Simulation summary

At the optB88-vdW//r2SCAN+rVV10 level, tetrakis(dimethylamido)hafnium adsorbed on a full inhibitor layer of methanethiol (bound by MeSH → CH3S* + ½ H2; 8.1 per nm²), less one molecule per cell, on W (110), bare (1.48 nm² supercell) (remark: not checked against measurements; the reference layer relaxed to a lower form) shows an adsorption energy for molecular (undissociated) adsorption, negative if favourable of -0.97 eV. According to ωB97M-V//r2SCAN+rVV10, (2,4-dimethylpentadienyl)(ethylcyclopentadienyl)ruthenium adsorbed on a full inhibitor layer of trimethoxy(propyl)silane (bound by Si(nPr)(OMe)3 + H* → SiC5H13O2* + CH4O; 2.8 per nm²), less one molecule per cell, on amorphous SiO2 with 4.1 OH per nm² (1.45 nm² cell) (remark: not checked against measurements; one patch of a glass that a learned potential made; the slab has a lower form) has an adsorption energy for molecular (undissociated) adsorption, negative if favourable of -1.06 eV. According to optB88-vdW//r2SCAN+rVV10, trimethoxy(propyl)silane adsorbed on non-crystalline Si3N4 with 4.3 surface NH2 and 4.3 surface NH per square nanometer (1.16 nm² supercell) (remark: not checked against measurements; one patch of a glass that a learned potential made; the slab has a lower form) has an adsorption energy for molecular (undissociated) adsorption, negative if favourable of -1.10 eV. At the r2SCAN+rVV10 level, (cyclopentadienyl)tris(dimethylamido)hafnium adsorbed on a full inhibitor layer of trimethylamine (bound by NMe3 → C3H8N* + ½ H2; 3.2 per nm²), less one molecule per cell, on bare Ru(0001) (1.57 nm² cell) (remark: not checked against measurements) shows an adsorption energy for molecular (undissociated) adsorption, negative if favourable of -1.07 eV. At the r2SCAN+rVV10 level, tricarbonyl(trimethylenemethane)ruthenium adsorbed on a full inhibitor layer of 3-hexyne (bound by hexyne + H* → C6H11*; 2.5 per nm²) on a-HfO2 slab with 6.7 surface OH per nm² (1.19 nm² supercell) (remark: not checked against measurements; one patch of a glass that a learned potential made) shows an adsorption energy for molecular (undissociated) adsorption, negative if favourable of -0.62 eV. According to rev-vdW-DF2//r2SCAN+rVV10, RuO4 adsorbed on a full inhibitor layer of methanesulfonic acid (bound by MeSO3H → CH3SO3* + ½ H2; 5.4 per nm²) on bare Cu(111) (1.48 nm² cell) (remark: not checked against measurements; the adsorbed precursor has a lower state, perhaps behind a barrier; the adsorbed precursor is ionized, so this holds only at about one per cell; the inhibitors move aside, over an unknown barrier; the reference layer relaxed to a lower form) has an adsorption energy for molecular (undissociated) adsorption, negative if favourable of -0.60 eV. According to r2SCAN+rVV10, bis(cyclopentadienyl)ruthenium adsorbed on TiN(100) (clean surface) (1.16 nm² supercell) (remark: not checked against measurements) has an adsorption energy for molecular (undissociated) adsorption, negative if favourable of -0.77 eV. At the HSE06-D3(BJ)//r2SCAN+rVV10 level, acetylacetone (enol) adsorbed on OH-covered Cu2O(100) (5.6 bridging OH per nm²), a model for native Cu oxide (1.43 nm² supercell) (remark: not checked against measurements) shows an adsorption energy for molecular (undissociated) adsorption, negative if favourable of -0.91 eV. According to rev-vdW-DF2//r2SCAN+rVV10, Mo(C6H6)2 adsorbed on a full inhibitor layer of (dimethylamino)trimethylsilane (bound by SiMe3(NMe2) + H* → SiC3H9* + C2H7N; 2.7 per nm²) on a-Al2O3 slab with 7.2 surface OH per nm² (1.11 nm² supercell) (remark: not checked against measurements; a structure isn't fully relaxed; one patch of a glass that a learned potential made; the slab has a lower form) has an adsorption energy for molecular (undissociated) adsorption, negative if favourable of -0.54 eV. According to optB88-vdW//r2SCAN+rVV10, tetrakis(tert-butoxo)hafnium adsorbed on bare Mo(110) (1.54 nm² cell) (remark: not checked against measurements) has an adsorption energy for molecular (undissociated) adsorption, negative if favourable of -2.82 eV. At the optB88-vdW//r2SCAN+rVV10 level, (cyclopentadienyl)tris(dimethylamido)hafnium adsorbed on a-TiO2 slab with 4.1 surface OH per nm² (1.46 nm² supercell) (remark: not checked against measurements; one patch of a glass that a learned potential made; the adsorbed molecule has a nearly broken bond) shows an adsorption energy for molecular (undissociated) adsorption, negative if favourable of -1.85 eV. At the rev-vdW-DF2//r2SCAN+rVV10 level, tricarbonyl(trimethylenemethane)ruthenium adsorbed on wurtzite CoO(0001) with 5.7 bridging OH per nm² (a model of cobalt's native oxide) (1.40 nm² cell) (remark: not checked against measurements; this method nearly closes the oxide's gap) shows an adsorption energy for molecular (undissociated) adsorption, negative if favourable of -0.44 eV. According to optB88-vdW//r2SCAN+rVV10, isopropoxodimethylaluminium adsorbed on Co (0001), bare (0.84 nm² supercell) (remark: not checked against measurements) has an adsorption energy for molecular (undissociated) adsorption, negative if favourable of -1.69 eV. At the optB88-vdW//r2SCAN+rVV10 level, HfCl4 adsorbed on Si(100)-2×1:Cl, with a single Cl on every dimer atom (1.18 nm² supercell) (remark: not checked against measurements) shows an adsorption energy for molecular (undissociated) adsorption, negative if favourable of -0.44 eV. At the r2SCAN+rVV10 level, aniline adsorbed on clean (001) surface of C54-TiSi2 (1.57 nm² supercell) (remark: not checked against measurements; includes a rearrangement of the surface; the slab has a lower form) shows an adsorption energy for molecular (undissociated) adsorption, negative if favourable of -1.75 eV. At the rev-vdW-DF2//r2SCAN+rVV10 level, tetrakis(dimethylamido)hafnium adsorbed on amorphous Si2N2O surface model with NH2, OH and NH groups at respective areal densities of 1.7, 3.4 and 3.4 nm⁻² (1.18 nm² supercell) (remark: not checked against measurements; crowded by its periodic images; one patch of a glass that a learned potential made; the adsorbed molecule has a nearly broken bond; the slab has a lower form) shows an adsorption energy for molecular (undissociated) adsorption, negative if favourable of -1.11 eV. According to ωB97M-V//r2SCAN+rVV10, H2 adsorbed on a full inhibitor layer of (dimethylamino)trimethylsilane (bound by SiMe3(NMe2) + H* → SiC3H9* + C2H7N; 3.0 per nm²) on hydroxylated monoclinic ZrO2(-111), with 4.5 bridging OH per nm² (1.33 nm² cell) (remark: r2SCAN+rVV10 missed its lab check on layers' densities and losses) has an adsorption energy for molecular (undissociated) adsorption, negative if favourable of -0.04 eV.